DFT results

According to r2SCAN+rVV10, the reaction Ge-S + HF → Ge-F + H-S of one molecule with one Ge-S bond in vitreous GeS2 (pristine network before the molecule arrives, at one representative 2.23 Å bond from the attacked Ge in its GeS4 unit to the leaving S, which bridges 2 Ge at 109°) (remark: a learned potential made the glass) has a net atomic charge on the attacked Ge (Bader) of 1.39 e and a net Bader charge on the departing S of -0.69 e.